## Sc2BiS4 (C2/m)
r²SCAN results
mean atomic volume: 24.3 Å³ per atom